Calculated properties

α-quartz SiO2 (space group P3221), As on Si's site next to Sn on Si's site, charge 0, spin 1/2, about C1 symmetry, nucleus: Si with 4 O at 1.61 to 1.62 Å, 3.15 Å from the atom with the most spin
functional: HSE06
remark: this charge is never the stable one; the isotropic part lacks core polarization
isotropic ²⁹Si hyperfine coupling a: -20.2 MHz
axial ²⁹Si hyperfine coupling b (A∥ = a + 2b): -3.05 MHz

hydroxylated hexagonal La2O3(0001) surface with 10.0 OH/nm², band of the O-H stretch of weakly hydrogen-bonded OH bonded to Hf and two La (one mode per cell) at the reacting site after the step O-HfCl3* + H2O → O-HfCl2(OH)* + HCl (earlier: HfCl4 binds at O-H and loses Cl as HCl), simulation cell of 1.2 nm²
functional: PBEsol
remark: not checked against measurements; one of several forms of this termination; the product may have lower forms
infrared intensity (per cell, field normal to the surface): 16 km/mol

displacement of H2O from [Co(C2H3N3)(H2O)5]³⁺ by C2H3N3 to form [Co(C2H3N3)2(H2O)4]³⁺ in aqueous solution, ligand, in any protonation state: 1,2,4-triazole
functional: PBE0-D3(BJ)/SMD//B3LYP-D4 with no outer waters
remark: the same calculation in ωB97M-V/SMD missed its lab check; the method's mean absolute error on like measurements is 10.0 log units
log10 of the binding constant at 25 °C: 8.8

diffusion of the pair of substitutional B and a vacancy on Si sites along the Σ11 (113)[1-10] symmetric tilt grain boundary in fluorite CoSi2
functional: PBEsol
remark: not checked against measurements; a lower path may exist
migration barrier (along [1-10]): 2.01 eV
migration barrier (along [33-2]): 2.58 eV
migration barrier in the easiest direction minus the bulk's: 0.51 eV
migration barrier in the easiest direction minus the bulk's, plus the segregation energy: -1.80 eV

a (110) superlattice of perovskite CaTiO3 and CaZrO3, 1 and 1 cation planes in turn, stress-free, space group P21/c, pseudocubic axes a ≤ b, single domain at 0 K and fixed strain
functional: r2SCAN+rVV10 with PBEsol's Born charges and ε∞
remark: this method missed its lab check; r2SCAN+rVV10 overestimates undoped CaTiO3's permittivity
lowest principal static permittivity: 26.3
middle principal static permittivity: 36.6
highest principal static permittivity: 39.3

alpha-Al2O3, Ge on the Al site, spin magnetic moments of 1 and 0 μB in charge states -2 and -3, respectively
functional: HSE06 + one-dimensional multiphonon theory
remark: one charge is never the lowest (negative U); depends on where the coupling is taken; such values missed their lab check badly, and real capture can be far faster
direct multiphonon capture cross-section at 300 K (electron capture at charge -2): 2.8e-23 cm²
direct multiphonon capture cross-section at 450 K (electron capture at charge -2): 1.7e-21 cm²
direct multiphonon capture coefficient at 300 K (electron capture at charge -2): 5.2e-16 cm³/s
activation energy of the capture cross-section near 300 K (electron capture at charge -2): 0.30 eV

hexagonal Ru (space group P63/mmc), freestanding (10-10) thin film (t = 1.17 nm), ordered hydrogen adlayer of 8.7 atoms per nm² on top of a slab of 10 atomic layers, each face cut at a plane of ruthenium 0.78 Å above the next plane
functional: r2SCAN
remark: magnetic here, unlike the bulk, perhaps spuriously; functionals differ widely on its moments
density of states at the Fermi level (per atom of the conductor): 0.891 states/(eV atom)

transformation of S(O)2(OH)(OOH) plus GeH2(OH)(SiH3) into H2SO4 plus GeH2(OH)(OSiH3) under aqueous conditions, undissociated solutes at 1 mol L⁻¹ in pure water, no explicit solvent molecules
functional: DLPNO-CCSD(T)/CBS//B3LYP-D4 plus ωB97M-V/SMD solvation
remark: checked against only a few measurements
Gibbs energy of reaction at 25 °C: -478.9 kJ/mol

amorphous In-Ga-Zn oxide (In:Ga:Zn = 10:1:1), O atom (bonded to 3 In and 1 Zn; to 3 In without the defect; 2.49 Å from the defect) at an O vacancy with one H 2.7 Å away (charge -1; as H on metal; the missing O was bonded to 3 In; the metals nearest to the vacant site are Ga at 1.6 Å, In at 2.1 Å, In at 2.1 Å, In at 2.2 Å and In at 3.9 Å)
functional: r2SCAN
remark: such values missed their lab check; a learned potential made the glass; it may ionize in a larger cell; metals trap two of the electrons, and in HSE06 such forms are almost never as stable as charge +1; the sign means little, as η is near 1
quadrupole coupling C_Q of ¹⁷O: 2.15 MHz
field-gradient asymmetry η: 0.93

wurtzite GaN (space group P63mc), Zn on the Ga site complexed with Li on the Ga site, global-minimum configuration found for each charge state
functional: HSE06
remark: the pair may not be bound; its two charges lie on unlike sites or axes; not checked against measurements
transition level above the valence band top at a hydrostatic volume change of -1.5% (-1/-2): 1.051 eV
transition level above the valence band top at a hydrostatic volume change of +1.5% (-1/-2): 1.075 eV
transition level above the valence band top at -2% biaxial strain in the (001) plane (-1/-2): 0.943 eV
transition level above the valence band top at +2% biaxial strain in the (001) plane (-1/-2): 1.027 eV
transition level above the valence band top at -1% strain under uniaxial stress along [100] in the most favourable orientation (-1/-2): 1.013 eV
transition level above the valence band top at +1% strain under uniaxial stress along [100] in the most favourable orientation (-1/-2): 1.054 eV

N vacancy decorated with 2 F atoms in the interfacial region of Si3N4 on the polar faces of GaN, Si3N4/GaN interface 1, gallium-polar (0001) orientation of the GaN, 1.4 Å into the GaN
functional: HSE06
remark: one site in one model; one charge is only metastable; the defect moves or rebonds away from this site; this method missed its lab check
transition level above valence band of GaN (+1/0): 3.35 eV

amorphous 4:1:1 indium-gallium-zinc oxide, O atom (bonded to 2 In and 2 Zn at 2.07 to 2.15 Å), non-defective cell, melt-quench realization 7
functional: LAK on r2SCAN geometries
remark: such values missed their lab check; a learned potential made the glass
quadrupole coupling C_Q of ¹⁷O: -1.84 MHz